Hf-substituted GaAs (F-43m, Ga-site dopant fraction 6.25%, dopant concentration 1.4×10²¹ cm⁻³), periodic neutral impurities, r2SCAN lattice of the undoped host, spin-orbit coupling neglected by TASK on r2SCAN geometries (remark: not checked against measurements) => hafnium character of the conduction band edge 0.4 %, minority-spin CBM minus majority-spin CBM 0.036 eV